| Formula | Symmetry | experimental value | Method | Result |
|---|---|---|---|---|
| Rb2NaP | #194 | - | r2SCAN+rVV10 | density 2.82 g/cm³; energy above competing phases -17 meV/atom; cohesive energy 1.96 eV/atom |
| Tl2CrNbCl6 | #12 | - | r2SCAN meta-GGA | density 4.85 g/cm³; energy above competing phases 92 meV/atom; cohesive energy 3.46 eV/atom |
| Fe7Ni | Im-3m | - | r2SCAN meta-GGA | density 8.04 g/cm³; energy above competing phases 2 meV/atom; cohesive energy 4.71 eV/atom; states at Fermi level 0.30 per eV per atom |
| Y3Fe2AlSi2 | #63 | - | r2SCAN meta-GGA | density 4.85 g/cm³; energy above competing phases 117 meV/atom; cohesive energy 4.81 eV/atom; states at Fermi level 0.66 per eV per atom |
| Ag2UCl6 | #150 | - | r2SCAN+rVV10 | density 5.62 g/cm³; cohesive energy 3.71 eV/atom |
| Tl2Sn2S3 | #15 | Tl2Sn2S3 (monoclinic): density = 6.54 g/cm³ | r2SCAN+rVV10 | density 6.46 g/cm³; energy above competing phases 6 meV/atom; cohesive energy 3.46 eV/atom |
| RbTbSe2 | #166 | - | r2SCAN+rVV10 | density 5.50 g/cm³; energy above competing phases -191 meV/atom |
| alpha-MgCl2 | R-3m | density = 2.316 g/cm³ (293 K) | vdW-DF-cx | density 2.31 g/cm³; energy above competing phases -977 meV/atom |
| Ba3TaSb2As3 | P63/mcm | - | r2SCAN meta-GGA | density 6.21 g/cm³; energy above competing phases 59 meV/atom; cohesive energy 4.07 eV/atom; states at Fermi level 0.80 per eV per atom |
| Sc3NiCuSi | #36 | - | r2SCAN meta-GGA | density 4.54 g/cm³; energy above competing phases 54 meV/atom; cohesive energy 4.74 eV/atom; states at Fermi level 0.51 per eV per atom |
| TbAu2Pb5 | Amm2 | - | r2SCAN meta-GGA | density 11.53 g/cm³; energy above competing phases 93 meV/atom; states at Fermi level 0.48 per eV per atom |
| LiCaZr2F11 | #12 | - | r2SCAN meta-GGA | density 3.40 g/cm³; energy above competing phases 38 meV/atom; cohesive energy 5.60 eV/atom |